* gas-phase abstraction Rh(EtCp)(cod) + OH → Rh(cyclo[CH2CH2CHCHCH2CHCHCH])(EtCp) + H2O, cod: 1,5-cyclooctadiene: transition-state theory with Eckart tunneling on ωB97M-V//ωB97X-D3(BJ) (remark: not checked against measurements) log10 of the rate constant in cm³ molecule⁻¹ s⁻¹ (100 °C, high-pressure limit) -13.4, log10 of the rate constant in cm³ molecule⁻¹ s⁻¹ (200 °C, high-pressure limit) -13.3, log10 of the rate constant in cm³ molecule⁻¹ s⁻¹ (300 °C, high-pressure limit) -13.2, log10 of the rate constant in cm³ molecule⁻¹ s⁻¹ (400 °C, high-pressure limit) -13.1
* porous carbon-doped oxide (SiCOH) with a methyl-to-silicon ratio of 2:3 (Si₂₇C₁₈O₄₅H₅₄ supercell), reaction Si-CH3 + CH3OH → Si-OCH3 + CH4 of one molecule with one Si-CH3 bond, a single typical 1.84 Å bond between the attacked Si (bound to 3 O, 1 C) and the leaving C (bound to 3 H, 1 Si, angles to the bond 111°, 111°, 111°): PBE0-D3(BJ) on r2SCAN+rVV10 geometries (remark: barely checked against measurements; the glass is a bond-switching model; probably about 0.2 eV too low, to judge by coupled cluster on molecules) transition-state energy (relative to the free gas and the empty glass) 1.79 eV, activation barrier (from the molecule's lowest state beside the bond) 2.26 eV
* Ti at the Σ3 (111)[1-10] symmetric tilt grain boundary in bcc W, substituting for W, 2.87 solute atoms per nm²: PBEsol + Landauer transport (remark: the same calculation in r2SCAN missed its lab check on pure metals' clean boundaries; the solute hardly binds there; the solute's site lies off the boundary plane; the functionals differ widely on the added resistance; may not be converged) specific resistance added to the clean boundary's -0.040 fΩ m², specific resistance 1.37 fΩ m², mean electron reflection probability 56.1 %, Landauer conductance per area 0.4082 ×10¹⁵ S/m²
* amorphous Ga-Zn-O with Ga:Zn = 1:5, O atom (neighbours Ga at 1.90 Å (which has 4 O), Zn at 1.96 Å (4 O), Zn at 1.98 Å (4 O), Zn at 2.36 Å (5 O)), defect-free quenched configuration #4, spectral broadening 1 eV, measured ZnO peak used as the energy calibration standard: LAK with a full core hole on r2SCAN geometries (remark: not checked against measurements; a learned potential made the glass) peak cross-section of the O K-edge absorption (1st of 2 peaks) 1.07 Mb, peak cross-section of the O K-edge absorption (2nd of 2 peaks) 0.44 Mb
* CH₂CHC_ads on iridium (100): optB88-vdW//rev-vdW-DF2 (remark: the same calculation in rev-vdW-DF2 missed its lab check) formation energy (against CH4(g) and H2(g)) 2.23 eV
* 2H-MoS₂, complex formed by N substituting for S and Nb substituting for Mo, 2H polytype, at the measured lattice, charge -1, Cs symmetry, local vibrational mode: the 3rd highest of 4: r2SCAN isotope shift of the harmonic wavenumber (¹⁵N in place of ¹⁴N at the defect's N) -16.7 cm-1
* IrO2 (P42/mnm), Be migration by the vacancy mechanism, on Ir's site, paired with a vacancy of Ir, rich limits set by the pure elements or spontaneous vacancies, ignoring other compounds: r2SCAN (remark: this method missed its lab check; a structure wasn't relaxed in its final electronic state; a lower path may be missing; diffusion in real samples may be far faster) activation energy of diffusion with equilibrium vacancies (Ir-rich) 7.61 eV, activation energy of diffusion with equilibrium vacancies (O-rich) 4.76 eV
* layered hexagonal (held flat) AlN with Mg on 16.7% of the cation sites and Si on 16.7% of the cation sites, clamped to the wurtzite phase's (0001) plane at +1% biaxial strain, one quasi-random Al32Mg8Si8N48 cell: r2SCAN+rVV10 (remark: the same calculation in HSE06 missed its lab check) calculated band gap (counting any defect levels) 3.55 eV
* unpassivated Ta(110) surface, reaction Me* → CH2* + H* (ligand's decomposition on a metal; following CH4 → Me* + H), 1.23 nm² surface cell: transition-state theory on r2SCAN+rVV10 log10 of the rate constant of crossing the barrier in s⁻¹ (100 °C) 10.1, log10 of the rate constant of crossing the barrier in s⁻¹ (200 °C) 10.6, log10 of the rate constant of crossing the barrier in s⁻¹ (300 °C) 10.9, log10 of the rate constant of crossing the barrier in s⁻¹ (400 °C) 11.2
* alpha-Al2O3 (R-3c), C on Al's site next to Ca on Al's site, charge -3, spin 1/2, about C1 symmetry, nucleus: Al with 6 O at 1.81 to 2.04 Å, 2.78 Å from the atom with the most spin: DD-PBE0 on HSE06 geometries (remark: the isotropic part lacks core polarization) isotropic ²⁷Al hyperfine coupling a 38.2 MHz, axial ²⁷Al hyperfine coupling b (A∥ = a + 2b) 2.85 MHz
* a-In-Ti-O (In:Ti = 5:1) containing an H_i defect, mean value over the sites: HISS (remark: a learned potential made the glass; not checked against measurements; some of its traps are shallow in r2SCAN, and may ionise in a larger cell) energy as a hydroxyl beside two trapped electrons less that as a hydride (charge -1) -0.46 eV
* hydroxylated wurtzite ZnO(0001), with 5.6 bridging OH per nm², O atom (bonded to C, and to Zn of the surface; accepting an H bond from O) of intact adsorbed HCOOH, coverage 0.92 per nm²: HSE06 ΔSCF on r2SCAN+rVV10 geometries (remark: the slab has an unscreened polarization field; the slab's own field lowers the top's lines by roughly 0.2 eV against the substrate's; at best metastable, as a reacted form is lower; a bond of the surface opens) core-level O 1s binding energy (from the vacuum level of the adsorbate-free surface, calibrated to one measured line) 534.28 eV, core-level O 1s binding-energy shift (relative to the substrate's own line) 1.16 eV
* the reaction TiCpCl3* → TiCpCl2* + Cl* on Si-terminated C54-TiSi2(111) precovered with 13.9 H per nm², 1.36 nm² cell: harmonic transition-state theory on r2SCAN+rVV10//rev-vdW-DF2 (remark: the same calculation in rev-vdW-DF2 missed its lab check on clean surfaces' barriers; the surface itself rearranges; may include a further rebuilding of the surface; may be too fast, as any rise to the separated fragments isn't counted) log10 of the forward rate constant in s⁻¹ (200 °C) 2.5, log10 of the forward rate constant in s⁻¹ (300 °C) 4.1, log10 of the forward rate constant in s⁻¹ (400 °C) 5.3, log10 of the reaction probability per collision from the gas (300 °C, if the layer doesn't block it) -8.3
* fluorinated bixbyite Y₂O₃(111), F areal density 3.1 × 10¹⁴ cm⁻², reaction Y(NMe2)3* → Y vacancy + Y(NMe2)3(g) at a top Y atom (originally bonded to 3 O and 3 F), 1.94 nm² surface cell: HSE06-D3(BJ)//r2SCAN+rVV10 (remark: not checked against measurements; a state may be metastable) desorption energy of the etch product 6.63 eV
* exchange reaction RhF₆(g) + SiCl₄(g) → RhClF₅(g) + SiCl₃F(g): PBE0-D3(BJ)//ωB97X-D3(BJ) (remark: not checked against measurements) transition-state enthalpy at 298 K (relative to the separated reactants, quartet path, step 2 of 2) -33.3 kJ/mol
* bond-breaking step that turns adsorbed C₂H₄ into adsorbed CH₂CH plus hydrogen adatom on Si/Ti-terminated Ti₅Si₃(0001): rev-vdW-DF2 (remark: not checked against measurements; the program warned about an electronic state) reaction energy (each species adsorbed separately) -1.08 eV
* In interstitial in a-Ta₃N₅, net charge +3, mean of the cells: r2SCAN (remark: a learned potential made the glass) Bader charge of In (at the transition state of migration) 1.59 e, net spin moment (at the transition state of migration) 0.0 μB, distance from In to its nearest atom (at the transition state of migration) 2.06 Å, strain energy of the glass (at the transition state of migration) 4.36 eV
* clean Ni(111) single-crystal surface, ordered monolayer of the phosphonic acid C18H39O3P (R-PO(OH)2 → RPO3* + H2, R = octadecyl), coverage 4.81 molecules nm⁻², 1 per surface cell: rev-vdW-DF2 (remark: this kind of calculation missed its lab check; such changes were mostly too negative) change in work function on coating -1.24 eV
* amorphous In-Ga-Zn oxide (In:Ga:Zn = 4:1:1), O atom (bonded to 1 In and 2 Zn; 3.34 Å from the defect) at an O vacancy (charge +2; the missing O was bonded to 2 In and 1 Ga; nearest metals In at 2.3 Å, Ga at 2.6 Å, In at 2.8 Å, Zn at 3.0 Å and In at 3.8 Å): HSE06 on r2SCAN geometries (remark: such values missed their lab check; a learned potential made the glass) quadrupole coupling C_Q of ¹⁷O 5.81 MHz
* V_O with added N near the a-HfO₂/a-SiO₂ interface, z = 2.0 Å into amorphous HfO₂, with z = 0 at interface 1: HSE06 (remark: one site in one model; the passivant doesn't stay bonded at the defect; the defect moves or rebonds away from this site) net spin moment (charge state +5) 0.00 μB, length of the N atom's shortest bond, to O (charge state +5) 1.086 Å, intrinsic atomic orbital (IAO) charge of the N atom (charge state +5) 0.40 e
* silicon vacancy (V_Si) in the vicinity of the Si(001)-Si₄O₅N₂ interface, 5.1 Å into the Si from interface 1, Si coordination 4: HISS (remark: one site in one model; a nearby site is lower; a lower state of another sort isn't counted; the same calculation in HSE06 missed its lab check) transition level above valence band of Si (0/-1) 1.39 eV
* InGaZnO₄ (amorphous, low density, 5.24 g/cm³), Zn atom (bonded to 4 O; 1.80 Å from the defect) at an O vacancy (charge +2; the missing O was bonded to 1 In, 1 Ga and 1 Zn; nearest metals Zn at 1.8 Å, In at 2.3 Å, Ga at 2.5 Å, Ga at 3.5 Å and In at 4.0 Å): r2SCAN (remark: such values missed their lab check; a learned potential made the glass; includes a lasting rearrangement of the glass) quadrupole coupling C_Q of ⁶⁷Zn -22.3 MHz, field-gradient asymmetry η 0.84
* monoclinic Ga₂O₃, complex formed by Al substituting for Ga and Ti substituting for Ga, charge 0, spin 1/2, on the Ga site with 6 O at a mean 2.00 Å and the Ga site with 6 O at a mean 2.00 Å, about C1 symmetry, nucleus: Ga with 6 O at 1.93 to 2.08 Å, 3.08 Å from the atom with the most spin: PBEsol on HSE06 geometries (remark: rough, as it's sensitive to the k-mesh; the isotropic part lacks core polarization) isotropic ⁶⁹Ga hyperfine coupling a 314 MHz, axial ⁶⁹Ga hyperfine coupling b (A∥ = a + 2b) 1.08 MHz
* GaP (F-43m), recoiling Ga atom, bonded to 4 P, 144-atom cell at 0 K, kicked about 3° off [100], 53° from pointing at a bonded neighbour, on a line that passes 1.8 Å from the P atom 4.2 Å ahead, one trajectory after a recoil of 18.8 eV: r2SCAN molecular dynamics number of vacant Ga sites left 1, number of vacant P sites left 0.00, number of atoms left out of place (interstitial, shifted or on another element's site) 1, number of atoms that took a like atom's site 1, final distance of the struck atom from its site 5.3 Å
* gallium antimonide GaSb, S substituting for Sb, Td configuration in charge state +1: PBEsol at r2SCAN's lattice mean distance from S to 4 Ga neighbours (for the defect's S, 64-site cell, one k-point) 2.549 Å
* a free-standing (100) film of 6 cation layers cut from polar orthorhombic (Pca21) Hf0.5Zr0.5O2, polar axis c, Hf and Zr in alternate planes, 1×2 cell, bare, doped with 1 La for Hf and 1 F for O per 51 Å² cell, dopants in the outermost cation layer at the face with the lower vacuum level before doping: one-shot HSE06 on r2SCAN+rVV10 orbitals and geometries (remark: not checked against measurements; the doped film is only metastable; the k-mesh can miss a band edge) ionisation energy (face with the higher vacuum level before doping) 8.36 eV, ionisation energy (face with the lower vacuum level before doping) 7.28 eV, electron affinity (face with the higher vacuum level before doping) 2.98 eV, electron affinity (face with the lower vacuum level before doping) 1.90 eV, calculated band gap (counting any surface states) 5.38 eV
* rutile TiO₂, Pt substituting for Ti, net magnetization 0 μB (q = 0), 1 μB (q = -1): HISS (remark: depends on the cell's size; the host also self-traps holes; such values missed their lab check) vertical emission energy if radiative (hole capture at charge -1) 2.32 eV
* Re_1 on Rh(100): r2SCAN+rVV10 (remark: this method missed its lab check on metal adatoms; the adatom is metastable, as it's lower once it enters or rearranges the surface; the program warned about an electronic state) adsorption energy from the free atom (negative if bound) -6.450 eV
* a-InGaZnO (In:Ga:Zn = 1:3:2), Zn atom (bonded to 4 O; to 5 O without the defect; 3.16 Å from the defect) at an O vacancy with one H 2.5 Å away (charge -1; as H on metal; the missing O was bonded to 2 In, 1 Ga and 1 Zn; the metals nearest to the vacant site are In at 1.8 Å, In at 1.9 Å, Ga at 2.3 Å, Zn at 2.5 Å and Zn at 3.7 Å): HSE06 on r2SCAN geometries (remark: such values missed their lab check; a learned potential made the glass; metals trap two of the electrons, and in HSE06 such forms are almost never as stable as charge +1; the sign means little, as η is near 1) quadrupole coupling C_Q of ⁶⁷Zn -22.1 MHz
* 4H-SiC, complex formed by Sc substituting for Si and an interstitial O atom, 4H, charge +1, spin 1, on the quasi-cubic Si site, C1 symmetry: DD-PBE0 on HSE06 geometries (remark: the ground state is unsure) net spin on all the C atoms 1.66 electrons, net spin on all the O atoms 0.09 electrons, net spin on all the Sc atoms 0.16 electrons, net spin on all the Si atoms 0.10 electrons
* bare monoclinic-phase HfO₂ (001) substrate, Cl atom (bonded to Al, and to 2 Hf of the surface; Cl-Al 2.26 Å, Cl-surface Hf 2.63 to 3.06 Å) of intact adsorbed AlCl3, surface coverage 0.95 nm⁻²: r2SCAN on r2SCAN+rVV10 geometries (remark: the surface is metastable, as it has a lower form; at best metastable, as a reacted form is lower) Bader charge of Cl (ground state) -0.75 e, Bader charge of Cl (with the core hole, counting its charge) -0.02 e, adsorbate's gain of Bader electrons with the core hole (which overstates the charge transfer) 0.22
* amorphous In-Zn-O with In:Zn = 2:1, In atom (bonded to 5 O; 3.73 Å from the defect) at an O vacancy (charge +2; the missing O was bonded to 3 In and 1 Zn; nearest metals Zn at 2.0 Å, In at 2.4 Å, In at 2.5 Å, In at 2.6 Å and In at 3.3 Å): r2SCAN (remark: such values missed their lab check, which had only other elements; a learned potential made the glass) quadrupole coupling C_Q of ¹¹⁵In -247 MHz, field-gradient asymmetry η 0.23